Simulation summary

formula  symmetry  system  functional  remark  result
gas-phase insertion pathway from BBr₃ + SiHCl to BBr₂SiHBrCl  -  -  ωB97X-D3(BJ)  -  ΔS_rxn at 298 K and 1 bar -152.5 J/(mol K); change in zero-point energy on reaction 11.1 kJ mol⁻¹
ZnO (zinc monoxide)  -  complex formed by Cu replacing Zn and N replacing O, charge -1, spin 1/2, about C3v symmetry, nucleus: Cu with 1 N at 1.87 Å and 3 O at 2.04 Å, part of the defect and with the most spin  r2SCAN on HSE06 geometries  not checked against measurements  e²Qq/h for ⁶³Cu -96.5 MHz
Si2N2O  Cmc21  interstitial He, in the lowest form on its migration path  DFT-HSE06  not checked against measurements  lowest principal value of the force dipole tensor at defect charge q = 0 (positive when it dilates the crystal) 2.2 eV; median of the three elastic dipole tensor eigenvalues for the defect with charge 0 (positive when the crystal tends to expand) 2.4 eV; largest principal value of the elastic dipole tensor in charge state 0 (positive for lattice expansion) 3.7 eV
step CH₃CH₂OH* → CH₂CH₂OH* + H* on p-cymene-precovered Ru(0001) (0.6 p-cymene/nm²)  -  1.59 nm² cell, cymene: p-cymene  optB88-vdW//rev-vdW-DF2  the same calculation in rev-vdW-DF2 missed its lab check on clean surfaces' barriers  forward activation barrier from the adsorbed reactant 0.77 eV; reverse barrier referenced to the products adsorbed separately 0.78 eV
V_O filled by two H in amorphous Ga-Zn-O, Ga:Zn = 5:1  -  per-site values, averaged  r2SCAN + transition-state theory  a learned potential made the glass; not checked against measurements  decimal logarithm of the per-second rate of the lowest-barrier step from two metal-bonded H to H₂ at 100 °C, charge 0 -3.9; decimal logarithm of the per-second rate of the lowest-barrier step from two metal-bonded H to H₂ at 250 °C, charge 0 0.9; decimal logarithm of the per-second rate of the lowest-barrier step from two metal-bonded H to H₂ at 400 °C, charge 0 3.7
hydroxylated monoclinic HfO2(001), with 7.6 bridging OH per nm², then modified (OH replaced by F: 5.7 per nm²)  -  recoil ejection of HfF from the surface, collective outward-normal kick to HfF including bridging ligands, 4 Hf-O, 1 Hf-F and 1 F-Hf surface bonds, Hf 1.16 Å below the highest atom, 1.06 nm² cell, 0 K  DFT-r2SCAN  -  avg. Bader charge (bonded F neighbors, pre-kick) -0.76 e; avg. Bader charge (bonded Hf neighbors, pre-kick) 2.65 e; avg. Bader charge (bonded O neighbors, pre-kick) -1.29 e
isolated Cu adatom on Al(111) whose top layer contains Bi at a fraction of 1/4  -  -  transition-state theory on r2SCAN+rVV10  not checked against measurements; the adatom is metastable, as it's lower once it enters or rearranges the surface; the adatom is partly embedded, or the surface buckles under it; the added element's arrangement is assumed; the prefactor is assumed, and may be tenfold off  adatom hop rate per path along the easy diffusion direction at 25 °C 2.3e+06 s⁻¹; adatom hop rate per path along the easy diffusion direction at 100 °C 5.7e+07 s⁻¹; adatom hop rate per path along the easy diffusion direction at 250 °C 2.4e+09 s⁻¹; adatom hop rate per path along the easy diffusion direction at 400 °C 2e+10 s⁻¹
O diffusion along the coincidence interface of Cu(111) with O-terminated α-quartz SiO2(0001)  -  4:1 surface unit cells, twist angle 0°, in-plane strain in SiO₂ of 2.8% and 2.8%  DFT-PBEsol  the same calculation in r2SCAN missed its lab check; an idealized interface; may depend on the cell's width  Arrhenius activation energy for diffusion along [1-21], including any point-defect formation term 1.17 eV; change in diffusion activation energy from bulk to boundary (direction of lowest activation energy) 0.56 eV; ΔQ + E_seg for the direction of lowest activation energy, with ΔQ = Q_gb − Q_bulk -0.73 eV
α-cristobalite SiO2(101) with 4.9 single silanols per nm²  -  band of the O-H stretch of OH bonded to Hf and Ta (one mode per cell) at the reacting site after the step Ta-O-H* + HfCl4 → Ta-O-HfCl3* + HCl (earlier: TaCl5 binds at O-H and loses Cl as HCl, then H2O replaces the grafted group's Cl with OH, releasing HCl (four times)), 1.6 nm² cell  r2SCAN+rVV10  such values missed their lab check in r2SCAN+rVV10; the product may have lower forms  harmonic vibrational frequency 3810 cm-1; anharmonic wavenumber ν̃_anh (Morse approximation) 3623 cm-1; harmonic band position after H → D exchange 2774 cm-1
amorphous InZnO_x (In/Zn = 1/1)  -  metal atom (of those within 4 Å) whose 1s level changes most at interstitial H (charge +1)  LAK on r2SCAN geometries  such values missed their lab check, which had only other elements; a learned potential made the glass; some sites include a lasting rearrangement of the glass  mean magnitude of the ¹¹⁵In quadrupolar coupling constant C_Q over 14 sites where that atom is In 204 MHz; ¹¹⁵In C_Q magnitude (min. of 14 In sites) 56 MHz; max. absolute ¹¹⁵In QCC (C_Q, 14 In sites) 318 MHz; ¹¹⁵In C_Q magnitude std. dev. (1σ, 14 In sites) 82 MHz; mean absolute ¹¹⁵In NQCC (C_Q) for the 5 sites with 5 O in the first coordination shell 242 MHz; mean absolute ¹¹⁵In NQCC (C_Q) for the 8 sites with 6 O in the first coordination shell 173 MHz
capacitor stack at 0 V (film: wurtzite AlN (0001), both electrodes: Ru (0001))  -  8 cation planes thick, hcp Ru strained to fit the film, abrupt single-domain model, with 2/3 N added for each outermost cation at its top interface, polarized toward the top interface  LDA on r2SCAN+rVV10 geometries  not checked against measurements; sensitive to the k-mesh in the reference capacitor  change in electron barrier height at the top interface relative to the stoichiometric interface -0.16 eV
TS3 (aq.) of Si-N hydrolysis in cluster Si(NH₂)₂(OH)-NHSiH₃ modelling Si3N4 under acid, H₃O⁺  -  4 further explicit waters, etchant at 1 mol/L, associative path; at this point: 2 H transfers  B3LYP-D4/C-PCM  -  Si–N_LG distance (LG: leaving group) 1.736 Å; imaginary frequency (absolute value) 666 cm-1
surface-hydroxylated (0001) α-Al₂O₃ (areal density of bridging OH = 15.3 nm⁻²)  -  adsorbed product of the step O-H* + O-InMe2* → (O)2InMe* + CH4 (earlier: InMe3 binds at O-H and loses Me as CH4), coverage 0.73 × 10¹⁴ cm⁻²  r2SCAN on r2SCAN+rVV10 geometries  the product may have lower forms  ΔVL on adsorption with respect to the adsorbate-free substrate 0.17 eV
amorphous ZnSnO3  -  reaction Zn-O + NH3 → Zn-NH2 + H-O of one molecule with one Zn-O bond, at one 1.92 Å bond picked for a low transition state, with the attacked Zn bonded to 4 O, and the leaving O to 2 Zn and 1 Sn at angles of 123° and 125° to the bond, at the transition state  r2SCAN+rVV10  a learned potential made the glass; other bonds change too; the attacked bond doesn't fully break  Zn(attacked)–O(leaving) distance 2.10 Å; distance between the attacked Zn and the N of the molecule 2.24 Å; N–H distance (N from the molecule, H the transferred atom) 1.91 Å; r(leaving O···transferred H) 0.98 Å
Ca-Ti co-doped wurtzite Al₀.₆₇Sc₀.₃₃N with 8.33% Ca and 8.33% Ti on the cation sites  -  zero external stress, random alloy modelled by one Al₂₄Sc₁₆Ti₄Ca₄N₄₈ SQS  r2SCAN+rVV10  -  (Z*_11 + Z*_22)/2 of Ca, mean, with axis 3 along c 2.15 e; mean transverse (Born) effective charge Z*_T of Ca for displacement and polarization along c 2.24 e; (Z*_11 + Z*_22)/2 of N, mean, with axis 3 along c -2.84 e; mean transverse (Born) effective charge Z*_T of N for displacement and polarization along c -3.02 e
amorphous Ga2O3  -  O atom (bonded to 3 Ga; 3.00 Å from the defect) at an O vacancy (charge +2; the missing O was bonded to 4 Ga; nearest metals Ga at 2.1 Å, Ga at 2.1 Å, Ga at 2.3 Å, Ga at 2.4 Å and Ga at 3.1 Å)  HSE06 on r2SCAN geometries  such values missed their lab check; a learned potential made the glass  ¹⁷O quadrupole coupling C_Q (eQV_zz/h) 6.04 MHz
amorphous ZrO₂ sandwiched between TiN(001) electrodes with 5.2 additional O atoms/nm²  -  N atom (bonded to 1 N at 1.41 Å and 4 Ti at 2.02 to 2.26 Å; 2.7 Å from the defect's centre; in the electrode's outer plane) at interstitial O (2.3 Å into the electrode from the electrode's outer plane) in a stack  r2SCAN ΔSCF  atoms' shifts narrowly missed their lab check; one small model of the interface; includes a wider rearrangement of the stack; atoms move off their sites  N 1s BE (vs. E_F, calibrated to one measured line) 397.96 eV; N 1s core-level shift relative to the mean binding energy inside the defect-free electrode 0.68 eV
rutile TiO2  P42/mnm  interstitial H next to interstitial H, charge 0, spin 1, about C1 symmetry, nucleus: Ti with 6 O at 1.99 to 2.04 Å, 7.49 Å from the atom with the most spin  PBEsol on HSE06 geometries  hardly checked against measurements for such a metal; much of the isotropic part may be the PAW potential's error; the orbital term is left out, and may be large  ⁴⁷Ti Fermi contact term a_iso 5.66 MHz
B1-phase GaN with Sr occupying 4.17% and Hf occupying 4.17% of cation sites  -  zero external stress, random alloy modelled by one Ga₄₄Sr₂Hf₂N₄₈ SQS  HSE06 on r2SCAN+rVV10 geometries  this method missed its lab check  computed bandgap (counting any defect levels) 1.8 eV
single oxygen atom on the (110) face of silver  -  -  transition-state theory on PBEsol with r2SCAN+rVV10's prefactor  the same calculation in r2SCAN+rVV10 missed its lab check on barriers  per-path rate constant for hopping in the direction with the second-lowest barrier at 25 °C 21000 s⁻¹; per-path rate constant for hopping in the direction with the second-lowest barrier at 100 °C 790000 s⁻¹; per-path rate constant for hopping in the direction with the second-lowest barrier at 250 °C 4.9e+07 s⁻¹; per-path rate constant for hopping in the direction with the second-lowest barrier at 400 °C 4.8e+08 s⁻¹
β-Si₃N₄(0001) with 6.0 NH₂/nm² and 6.0 NH/nm²  -  band of the rock of CH3 bonded to N (mixed with the rock of CH3 bonded to C; the higher in wavenumber of 2 such; 2 modes per cell) at the reacting site before the step N-Hf(NH2)(NEtMe)2* + NH3 → N-Hf(NH2)2(NEtMe)* + HNEtMe (earlier: Hf(NEtMe)4 binds at N-H and loses NEtMe as HNEtMe, then NH3 replaces the grafted group's NEtMe with NH2, releasing HNEtMe), 1.5 nm² supercell  rev-vdW-DF2  not checked against measurements  IR intensity per cell with the field normal to the surface 12 km/mol
ordered Hf₀.₅Zr₀.₅O₂  Pc  complex formed by Sr replacing Hf and a H interstitial defect, polar orthorhombic phase, Hf and Zr in alternate (001) planes, charge -3, atom: Sr with 7 O at 2.34 to 2.51 Å and 1 H at 2.40 Å, part of the defect  DFT-r2SCAN  -  net Bader charge on Sr in the ground state 1.57 e
wurtzite BeO  P63mc  interstitial Pt, with the pure elements as reservoirs  rev-vdW-DF2 with HSE06 band edges  a lower state may be missing; not checked against measurements  formation energy with the Fermi level at midgap 11.90 eV; energetically most favorable charge state, Fermi level halfway between VBM and CBM 0.00 e
amorphous In-Ga-Zn oxide (In:Ga:Zn = 2:1:2)  -  O atom (bonded to 2 In and 1 Zn; 2.67 Å from the defect) at an O vacancy holding two H (charge 0; as two H on metals; the missing O was bonded to 3 In and 1 Zn; nearest metals In at 2.0 Å, Zn at 2.1 Å, In at 2.2 Å, In at 2.3 Å and Zn at 3.6 Å)  LAK on r2SCAN geometries  such values missed their lab check; a learned potential made the glass  ¹⁷O quadrupole coupling C_Q (eQV_zz/h) 5.55 MHz